DFT results

zinc-blende AlN, substitutional silicon on the nitrogen site (Si_N), 1 in 27
functional: DFT (PBE)
lattice constant a: 4.453 Å
mean distance from the doped site to its 4 nearest neighbours: 2.233 Å
change in volume per atom: 3.409 %

cinnabar-type HgSe(10-10) surface, 9.8 Å film
functional: DFT (PBEsol)
electron affinity: 4.63 eV

trigonal B3BiAsSb(11-20) surface in P3m1, 7.3 Å film
functional: DFT (PBEsol)
calculated band gap: 0.16 eV

monoclinic Nb2S5(100) surface in C2, 11.7 Å film
functional: DFT (PBE)
electron affinity: 5.59 eV

Al2PSb in P3m1
functional: DFT (PBEsol)
volume: 24.6 Å³/atom

orthorhombic LiSi2N3 in Cmc2_1, neutral vacant silicon site (Va_Si), 36-atom cell
functional: DFT (r2SCAN)
mean outward shift of the defect site's first shell of neighbours: 0.161 Å
largest shift of a host atom: 0.268 Å

orthorhombic GeSc2SeTe3(010) surface in Imm2, 11.6 Å film
functional: DFT (PBEsol)
electron affinity: 4.34 eV

trigonal Pb3S2Se(10-10) surface in P-3m1, 3.7 Å film
functional: DFT (PBEsol)
ionization potential: 4.37 eV